Computed values

## manganese at the [1-10] tilt Σ11 (113) symmetric coincidence-site-lattice grain boundary in FCC Rh, most stable site, one solute atom per 0.84 nm²
r²SCAN results
shortest Mn-Rh distance from the solute: 2.50 Å
Bader charge of the Mn solute: 0.89 e
Hirshfeld magnetic moment of the Mn solute: 3.65 μB
Voronoi volume of the Mn solute: 14.0 Å³